Calculated properties

Q: What does r2SCAN+rVV10 give for GaBi in P4/nmm?
A: The rigidity modulus is 13 GPa and the Young's modulus E is 35 GPa.

Task: estimate the r2SCAN result for Pb2TiVO6 in I4mm.
Answer: rigidity modulus 46 GPa and Young's modulus E 113 GPa

Task: estimate the r2SCAN+U result for tetragonal Mn2HF3 in P4_2/m, No. 84.
Answer: rigidity modulus 29 GPa and Young's modulus E 78 GPa

Q: What does r2SCAN give for rhombohedral La16Al15SbO48 in R3, No. 146?
A: The rigidity modulus is 104 GPa and the Young's modulus E is 263 GPa.